Computed values

Mg2NaP2Rb (space group P4mm); PET-OMat-S (machine-learned potential); lowest q = 0 optical phonon frequency ν_opt (minus sign if imaginary): 72.53 cm⁻¹; orientation-averaged phonon thermal conductivity at 300 K: 1.313 W/(m·K); phonon thermal conductivity κph in the plane normal to c at 300 K: 1.732 W/(m·K); κph ∥ c at 300 K: 0.473 W/(m·K); average lattice thermal conductivity of the isotopically pure crystal at 300 K: 1.323 W/(m·K)
Cd6HgSe3Te4 (space group R3m); r2SCAN meta-GGA; lowest q = 0 optical phonon frequency ν_opt (minus sign if imaginary): 15.16 cm⁻¹; orientation-averaged phonon thermal conductivity at 300 K: 1.838 W/(m·K); phonon thermal conductivity κph in the plane normal to c at 300 K: 1.984 W/(m·K); κph ∥ c at 300 K: 1.545 W/(m·K); average lattice thermal conductivity of the isotopically pure crystal at 300 K: 1.852 W/(m·K)
AgCdCuS4Si (space group I-4); Hartree-Fock (remark: doubtful: it relaxed to a cell whose proportions differ from the given one's by over 8%); lowest q = 0 optical phonon frequency ν_opt (minus sign if imaginary): 55.69 cm⁻¹
Hf2RhRu (space group Fm-3m); r2SCAN meta-GGA; lowest q = 0 optical phonon frequency ν_opt (minus sign if imaginary): 146.2 cm⁻¹
Mg2OS (space group Cmmm), +5.4% shear strain between [010] and [100]; r2SCAN meta-GGA; lowest q = 0 optical phonon frequency ν_opt (minus sign if imaginary): 65.24 cm⁻¹; mean electronic dielectric constant ε∞: 3.431; polarization-averaged long-wavelength refractive index: 1.852
Al3Cu3Pt2 (space group P-62m); SevenNet-l3i5 (machine-learned potential); lowest q = 0 optical phonon frequency ν_opt (minus sign if imaginary): 53.35 cm⁻¹
white tin (tin); PET-MAD-S 1.6 (machine-learned potential); lowest q = 0 optical phonon frequency ν_opt (minus sign if imaginary): 40.62 cm⁻¹
IrNbZr2 (space group Ama2); DFT (PBEsol); lowest q = 0 optical phonon frequency ν_opt (minus sign if imaginary): 104.3 cm⁻¹; electron-phonon coupling constant λ: 0.703; mean free path of electrons at 300 K: 2.200 nm
HgPtW (space group P4/nmm), on the lattice of WPtAg; MACE-MPA-0 (machine-learned potential); lowest q = 0 optical phonon frequency ν_opt (minus sign if imaginary): 24.76 cm⁻¹
ordered In0.5Al0.5Se (space group C2/c); r2SCAN meta-GGA; lowest q = 0 optical phonon frequency ν_opt (minus sign if imaginary): 24.01 cm⁻¹
AlCuI4 (space group I-4); DFT-LDA; lowest q = 0 optical phonon frequency ν_opt (minus sign if imaginary): 46.28 cm⁻¹
GaInSSe2 (space group Cc); r2SCAN+D3(BJ); lowest q = 0 optical phonon frequency ν_opt (minus sign if imaginary): 50.59 cm⁻¹; mean electronic dielectric constant ε∞: 6.460; polarization-averaged long-wavelength refractive index: 2.542
Be2CdS5Zn2 (space group R3m), +2% biaxial strain in the (11-20) plane; MACE-MPA-0 (machine-learned potential); lowest q = 0 optical phonon frequency ν_opt (minus sign if imaginary): 42.92 cm⁻¹
Ba2GeO4 (barium orthogermanate) (space group I4/mmm); PBEsol+D3; lowest q = 0 optical phonon frequency ν_opt (minus sign if imaginary): 108.6 cm⁻¹
Al4BiInSb4 (space group Cm); HSE06 hybrid DFT; lowest q = 0 optical phonon frequency ν_opt (minus sign if imaginary): 45.47 cm⁻¹
Au2GeO3 (space group Cc); DFT (PBEsol); lowest q = 0 optical phonon frequency ν_opt (minus sign if imaginary): 41.09 cm⁻¹